Computed values

formula, case, method, remark, ΔQ in the one-dimensional configuration coordinate diagram (-2/-3) [amu^½ Å], largest shift in atomic position between the relaxed -2 and -3 charge states [Å]
alpha-Al2O3, "gallium–hydrogen complex (Ga_Al–H_i), net magnetization 1 μB (q = -2), 0 μB (q = -3), metastable geometry for q = -3", DFT (r2SCAN), the pair isn't bound at some charges; one charge would lose its carrier to a band, 1.63, 0.14